First-principles data

Q: What does r²SCAN give for silicon in place of an ruthenium atom in amorphous Ru50Ti50 (site-averaged) (remark: a learned potential made the glass)?
A: The Bader charge of Si is -0.66 e, the Bader volume of Si is 16.7 Å³, the magnetic moment of Si is 0 μB and the distance from Si to its nearest atom is 2.44 Å.

Task: estimate the r²SCAN result for ordered Sb-for-As substitution (1 per 8 As sites) in GaAs (#216) (F-43m Ga8As7Sb cell, zero net charge, [111] tensile loading, transverse and shear stresses relaxed).
Answer: volume change (at 1% tensile strain) 0.7 %, volume change (at 2.5% tensile strain) 1.7 %, volume change (at 5% tensile strain) 3.5 %, volume change (at 7.5% tensile strain) 5.4 %, volume change (at 10% tensile strain) 7.4 % and volume change (at 12.5% tensile strain) 9.5 %